DFT results

With r2SCAN+rVV10, we obtain for As1 Ba2 N1 Zn1 [P2_1/m, no. 11] (remark: without LO-TO splitting) a top zone-centre optical mode of 552 1/cm.
With r2SCAN+U, we obtain for MnAu2F8 [P21/c] (remark: without LO-TO splitting) a top zone-centre optical mode of 623 1/cm.
Calculations on ordered HgGeAs1.5P0.5 [C2, no. 5] with r2SCAN+rVV10 (remark: without LO-TO splitting) yield a top zone-centre optical mode of 356 1/cm.
With r²SCAN, we obtain for I1 K1 Mo1 O6 [P2_1/c, no. 14] (remark: without LO-TO splitting) a top zone-centre optical mode of 961 1/cm.
With r²SCAN, we obtain for Pd5 Se8 [F-43m, no. 216] (remark: without LO-TO splitting) a top zone-centre optical mode of 239 1/cm.
Calculations on Cs2 F6 In1 Rb1 [Fm-3m, no. 225] with r²SCAN (remark: has imaginary modes; without LO-TO splitting) yield a top zone-centre optical mode of 507 1/cm.
With r2SCAN+U, we obtain for Mg2 Nb1 O6 V1 [R3, no. 146] (remark: without LO-TO splitting) a top zone-centre optical mode of 768 1/cm.
With r2SCAN+U, we obtain for La2 Mn2 O7 [Fd-3m, no. 227] (remark: without LO-TO splitting) a top zone-centre optical mode of 595 1/cm.
Calculations on KNaLaTaO5 [P4/nmm] with r²SCAN (remark: without LO-TO splitting) yield a top zone-centre optical mode of 826 1/cm.
With r2SCAN+U, we obtain for α-CoV2O6 [C2/m] (remark: without LO-TO splitting) a top zone-centre optical mode of 932 1/cm.
Calculations on Ba4 La1 Nb3 O15 Ti1 [P3m1, no. 156] with r²SCAN (remark: has imaginary modes; without LO-TO splitting) yield a top zone-centre optical mode of 853 1/cm.
With r2SCAN+U, we obtain for F6 Mo1 Na1 [C2/m, no. 12] (remark: has imaginary modes; without LO-TO splitting) a top zone-centre optical mode of 684 1/cm.
With r2SCAN+rVV10, we obtain for C10H10MnN8O6 [P-1, no. 2] (remark: without LO-TO splitting) a top zone-centre optical mode of 3430 1/cm.
Calculations on Cs2 F6 Tl1 V1 [R-3m, no. 166] with r2SCAN+U (remark: without LO-TO splitting) yield a top zone-centre optical mode of 523 1/cm.
With r2SCAN+U+rVV10, we obtain for C1 Mn1 O5 [P1, no. 1] (remark: without LO-TO splitting) a top zone-centre optical mode of 1495 1/cm.
Calculations on ordered GeTe0.8S0.2 [Imm2, no. 44] with r2SCAN+rVV10 (remark: has imaginary modes; without LO-TO splitting) yield a top zone-centre optical mode of 226 1/cm.
Calculations on CaSO4·2H2O gypsum with r2SCAN+rVV10 (remark: without LO-TO splitting) yield a top zone-centre optical mode of 3628 1/cm.
With r2SCAN+U, we obtain for La3 Mo1 O7 [Pmn2_1, no. 31] (remark: has imaginary modes; without LO-TO splitting) a top zone-centre optical mode of 732 1/cm.
Calculations on ordered Mg0.8Zn0.2O [C2/m, no. 12] with r²SCAN (remark: without LO-TO splitting) yield a top zone-centre optical mode of 598 1/cm.
With r²SCAN, we obtain for Ge1 O12 Pb2 Se4 [P2_1/c, no. 14] (remark: without LO-TO splitting) a top zone-centre optical mode of 833 1/cm.
With r2SCAN+U, we obtain for K1 O7 Si2 U1 [P4/mbm, no. 127] (remark: without LO-TO splitting) a top zone-centre optical mode of 1172 1/cm.
With r2SCAN+rVV10, we obtain for BaP [Pbca] (remark: without LO-TO splitting) a top zone-centre optical mode of 434 1/cm.
With r²SCAN, we obtain for Cs1 H1 O4 S1 [P2_1/m, no. 11] (remark: has imaginary modes; without LO-TO splitting) a top zone-centre optical mode of 1544 1/cm.
With r²SCAN, we obtain for Ba2 In1 Ir1 O6 [Fm-3m, no. 225] (remark: has imaginary modes; without LO-TO splitting) a top zone-centre optical mode of 771 1/cm.
With PBEsol+U, we obtain for CuCrTeO6 [P42nm] (remark: has imaginary modes; without LO-TO splitting) a top zone-centre optical mode of 743 1/cm.
With r²SCAN, we obtain for Ba4 O6 Zr1 [R-3c, no. 167] (remark: without LO-TO splitting) a top zone-centre optical mode of 572 1/cm.
With r²SCAN, we obtain for ordered Hg0.25Zn0.75S [Pmn2_1, no. 31] (remark: without LO-TO splitting) a top zone-centre optical mode of 333 1/cm.
Calculations on O6 W2 Zn1 [Cc, no. 9] with r2SCAN+U (remark: without LO-TO splitting) yield a top zone-centre optical mode of 878 1/cm.
Calculations on Ag1 O8 S2 Y1 [P2_1/m, no. 11] with r²SCAN (remark: without LO-TO splitting) yield a top zone-centre optical mode of 1262 1/cm.
Calculations on Ca3CuIrO6 [C2/c] with r²SCAN (remark: without LO-TO splitting) yield a top zone-centre optical mode of 662 1/cm.
Calculations on C4H9NaO7 [P-1] with r2SCAN+rVV10 (remark: without LO-TO splitting) yield a top zone-centre optical mode of 3651 1/cm.
With r2SCAN+rVV10, we obtain for Mg(HSeO3)2·4H2O [C2/c, no. 15] (remark: without LO-TO splitting) a top zone-centre optical mode of 3525 1/cm.